r2SCAN predicts that near-interface oxygen vacancy in a-SiO2/a-InGaZnO4 (6.3 Å into the amorphous InGaZnO4 from interface 2) (remark: one site in one model; shallow levels aren't counted; a lower structure may be missing) has a stable charge across the gap of amorphous InGaZnO4 of 2 e.